* LaLiOSe (space group #129): DFT (r2SCAN) effective mass of holes in the a–b plane 0.70 m_0, hole mass parallel to the c-axis 1.8 m_0
* ScAg3 (space group Pm-3n): DFT (r2SCAN) L* (CIELAB colour) 83, a* (CIELAB colour) -1, b* value 17, C* value in CIELAB color space 17
* ZnRh<sub>5</sub> (space group #65): DFT (r2SCAN) theoretical energy gap 0.00 eV
* Mg3Pd2Ga7 (space group R-3m): DFT (r2SCAN) unscreened Drude plasma energy 5.92 eV, lowest bare plasma energy over all polarisations 4.54 eV, ħω of the lowest plasmon 14.21 eV, plasmonic FOM (−Re ε/Im ε) at 633 nm 0.65, solar-weighted absorptance of an optically thick sample 23 %, VLT (10 nm film) 17 %
* LaFe<sub>3</sub>(BO<sub>3</sub>)<sub>4</sub> (lanthanum iron borate) (space group #155): r2SCAN+U net magnetization 0.00 μB/atom
* PdRh<sub>2</sub>Ti (space group #123): DFT (r2SCAN) ω<sub>p</sub> 5.40 eV, Fermi velocity v<sub>F</sub> (rms) 4.68 ×10⁵ m/s, interconnect figure of merit ρλ 8.28 ×10⁻¹⁶ Ω m², minimum plasma frequency 5.12 eV, highest plasma frequency ω<sub>p</sub> in any direction 5.53 eV, resistivity–mean free path product along the best axis 7.89 ×10⁻¹⁶ Ω m²
* NiYC (space group #131): DFT (r2SCAN) Y 4d electron count per atom (filled states) 2.0, Ni 3d electron count per atom (filled states) 8.7, DOS-weighted average of E − E<sub>F</sub> over occupied Ni 3d states -2.41 eV, C 2p electron count per atom (filled states) 3.5, DOS-weighted average of E − E<sub>F</sub> over occupied C 2p states -3.46 eV
* AlSr<sub>3</sub>O (space group #221): r2SCAN+rVV10 bulk modulus K 45 GPa
* Ga<sub>2</sub>MnCu<sub>3</sub>Se<sub>6</sub> (space group #43): DFT (r2SCAN) theoretical energy gap 0.00 eV
* Ga<sub>3</sub>InCu<sub>4</sub>Y<sub>2</sub> (space group #115): DFT (r2SCAN) shear modulus of elasticity 40.3 GPa, Young's modulus of elasticity 107 GPa, Poisson coefficient 0.32, mass density 7.14 g/cm3, B 100 GPa, universal anisotropy 0.14
* NiCr2S4 (space group Fd-3m): DFT (r2SCAN) E<sub>f</sub> -0.89 eV/atom
* Fe3CoB4 (space group Pm): DFT (r2SCAN) E<sub>f</sub> -0.24 eV/atom